First-principles data

C3 Hf3 Ta2 V1 in P3m1, #156 | r2SCAN | density of states within about 0.2 eV of the Fermi energy: 0.689 states/eV per atom
Ge2 Ni2 Pd1 V1 in P4mm, #99, 15 GPa | HSE06 | density of states within about 0.2 eV of the Fermi energy: 0.436 states/eV per atom